First-principles data

Crystal  Case  Theory  Remark  Result
Au segregated at the Σ9 (114)[1-10] symmetric tilt grain boundary in bcc Mo  solute concentration at the boundary of 1 atom/0.84 nm²  DFT-r2SCAN  not checked against measurements  energy change on moving the solute from a substitutional site in bulk Mo to its most stable site on either fracture surface -2.57 eV
Re at the Mo/TaN coincidence phase boundary, (110) plane of Mo against the N-terminated (0001) plane of WC-type TaN  one impurity atom per 1.05 nm², near-coincidence match of 15:14 surface cells, in-plane rotation 0.4°, misfit accommodated by straining TaN 1.4% and -0.7%  DFT-r2SCAN  not checked against measurements; an idealized interface, with no sites tried inside the TaN; the fracture surfaces are metastable; may not be fully relaxed  ΔE_seg^s, bulk Mo substitutional site → TaN fracture surface (negative if segregation is favored) 0.67 eV
Sn at the Mo(001)/TiN(001) coincidence interface  one impurity atom per 0.79 nm², near-coincidence match of 8:9 surface cells, in-plane rotation 45°, misfit accommodated by straining TiN -0.7% and -0.7%  DFT-r2SCAN  not checked against measurements; an idealized interface, with no sites tried inside the TiN  free-surface segregation energy of a substitutional solute in molybdenum, segregated to the Mo fracture surface (negative if bound) -2.98 eV
Ta-segregated Mo(110)/3C-SiC(111) coincidence interface, Si-terminated  one impurity atom per 0.84 nm², near-coincidence match of 6:5 surface cells, in-plane rotation 19.5°, misfit accommodated by straining SiC 2.3% and 0.2%  DFT-r2SCAN  not checked against measurements; an idealized interface, with no sites tried inside the SiC  free-surface segregation energy of a substitutional solute in molybdenum, segregated to the Mo fracture surface (negative if bound) 0.02 eV